Computed values

Formula & Symmetry & Case & Method & Remark & Formation enthalpy [eV] \\
\hline
Au$_5$In$_3$ & Cmcm, No. 63 & neutral vacancy on the indium sublattice (9-fold site), 32-atom supercell, Au-rich conditions & HSE & doubtful: it includes the strain energy of another functional's geometry & 0.9 \\